Computed values

rocksalt lead telluride, (001) facet, 19.3 Å thick film by HSE06 -> theoretical band gap 1.40 eV; vs measured: bulk PbTe (rock salt, Fm-3m): band gap = 0.32 eV (300 K)
In (R-3m), neutral H interstitial, 27-atom cell, from the pure elements by r²SCAN -> formation enthalpy 0.87 eV
monoclinic W$_3$S$_4$Se$_2$ (Cm, no. 8), 2D sheet, 2-layer slab by HSE06 (remark: doubtful) -> ionization energy 5.98 eV
Pd2Ni3 (C2/m), (001) surface, 10.9 Å film by PBE -> net magnetization 0.58 μB/atom
HgInGaTe4 (I-4) by r²SCAN -> transverse wave speed c$_T$ in a polycrystalline solid 1.580 km/s, Debye temperature from elastic constants 161.5 K
orthorhombic NiPdGeSi (Pmm2, no. 25), (110) facet, 9.3 Å thick film by PBE -> theoretical band gap 0.00 eV
cubic CoMoTa$_2$ (Fm-3m, no. 225), (110) facet, 6.7 Å thick film by LDA (remark: doubtful: it includes the strain energy of another functional's geometry) -> E$_{surf}$ 3.07 J/m^2
cubic potassium sulfide (Fm-3m, no. 225), neutral potassium self-interstitial, 24-atom supercell by PBEsol -> largest atomic shift in the host crystal 0.177 Å
AlBN2 (Cm), neutral N vacancy (site 3 of 4), under -0.5% of biaxial strain in the (001) plane (on the ordered crystal's own axes), 32-atom cell by RPBE -> cell spin magnetic moment 1 μB, largest single-site spin moment (m$_{max}$) 0.233 μB
orthorhombic GeSi$_5$ (Imm2, no. 44), (010) facet, 11.6 Å layer with hydrogen surface passivation by PBE0@PBE -> theoretical band gap 2.19 eV
WMoS2Te2 (P3m1), Bi substituting for W, 1 in 4 by rev-vdW-DF2 -> energy of substitution 3.79 eV
pyrite-type zinc diselenide, (110) facet, 4.4 Å thick film by PBE0@PBE -> theoretical E$_g$ (direct) 2.935 eV
monoclinic ordered In$_{0.4}$Ga$_{0.2}$Al$_{0.4}$P (Cm, no. 8), neutral indium vacancy defect (site 2 of 2), 30-atom supercell by HSE06 (remark: doubtful: the moment doesn't fit the electron count, so bands are partly filled on this k-mesh) -> theoretical widest band gap in the vicinity of the Fermi level 1.034 eV, theoretical energy separation between the highest filled and lowest empty states 0.000 eV, cell spin magnetic moment 1.5 μB, largest single-site spin moment (m$_{max}$) 0.338 μB
TiCoCuAl (P4mm), (110) surface, 5.9 Å film by r2SCAN+rVV10 -> work function 4.38 eV
trigonal ordered Cd$_{0.25}$Hg$_{0.25}$Zn$_{0.5}$S (P3m1, no. 156), (11-20) facet, 6.0 Å thick film by PBE -> average nearest-neighbor distance 2.373 Å, slab thickness d between the centres of the outermost atoms 4.565 Å, smallest interatomic separation 2.265 Å
rhombohedral silver thioarsenite (R3c, no. 161) by mBJ -> theoretical widest band gap in the vicinity of the Fermi level 1.411 eV, theoretical energy separation between the highest filled and lowest empty states 1.411 eV; vs measured: band gap = 2.0 eV (approximate)
Sc2InN3 (Immm), (001) surface, 14.5 Å film by PBE -> E$_{surf}$ 2.52 J/m^2
rhombohedral sodium gallate (R-3m, no. 166), neutral oxygen vacancy defect, pure-element reservoirs, 28-atom supercell by AM05 (remark: doubtful: it includes the strain energy of another functional's geometry) -> formation enthalpy 5.25 eV
trigonal GeBrI (P3m1, no. 156), 2D sheet, 3-layer slab by LDA (remark: doubtful) -> ionization energy 5.16 eV
monoclinic ordered In$_{0.75}$Ga$_{0.25}$Te (Pm, no. 6), 2D sheet, 3-layer slab by r2SCAN+D3(BJ) (remark: doubtful) -> electron affinity 4.21 eV
trigonal ordered Si$_{0.5}$Ge$_{0.375}$Sn$_{0.125}$ (P3m1, no. 156), neutral germanium vacancy defect (site 2 of 3), 32-atom supercell by PBE -> average outward displacement of the defect's nearest neighbors -0.140 Å, largest atomic shift in the host crystal 0.203 Å
orthorhombic Ti$_4$CN (F222, no. 22) by GFN1-xTB (tight binding) -> formation energy referenced to the I41/amd phases of Ti$_2$N and Ti$_2$C -12.39 meV per atom
rhombohedral BiSbSeTe$_2$ (R3m, no. 160), 2D sheet, 2-layer slab by r2SCAN+D3(BJ) (remark: doubtful) -> ionization energy 4.96 eV
rhombohedral ordered Na$_{0.5}$Li$_{0.5}$NbO$_3$ (R3, no. 146), neutral lithium self-interstitial, 40-atom supercell by PBE -> largest atomic shift in the host crystal 0.398 Å